crystal  case  method  remark  radius of the largest void, to the nearest nucleus (at 21% strain) [Å]  largest lateral slip between neighbouring atoms (at 21% strain) [Å]
Th segregated to a substitutional site at the Σ5 (310)[001] STGB in fcc Ir  one Th atom per 0.23 nm² of boundary, pulled along its normal at 0 K with the lateral lattice held, 44-site bicrystal 3.9 Å across at its narrowest with boundaries 14 Å apart, strain counted from the clean bicrystal's length  DFT-r2SCAN  not fully relaxed  2.9  2.9